CuGaSeS (space group Cc) | MS-B86bl | effective mass of electrons: 0.10 m_e
trigonal Cd3HgMg2S3Te3 (space group P31m) | vdW-DF-C09 | effective mass of electrons: 0.10 m_e
cubic Ba2O6PdZr (space group Fm-3m) | rSCAN (remark: doubtful) | effective mass of electrons: 0.38 m_e
orthorhombic Pb4S3SeSnTe (space group Imm2) | r2SCAN (remark: doubtful: the cells may differ in a second way, such as a distortion that only some of them made, so their differences needn't come from the stated change) | effective mass of electrons: 0.17 m_e